Compound & Theory & d_TS(ad–Cu), shortest, lowest-barrier hop [angstrom] & Height above the topmost atom of the clean surface at the saddle point of the lowest-barrier hop [angstrom] & Bader charge in the transition state (TS) of the easiest hop [e] & Adatom spin moment magnitude (Hirshfeld) at the lowest-barrier hopping saddle point [μB] \\
\hline
single Ag atom adsorbed on Cu(100) at a biaxial strain of −3% & r²SCAN+rVV10 & 2.47 & 2.08 & 0.00 & 0.00 \\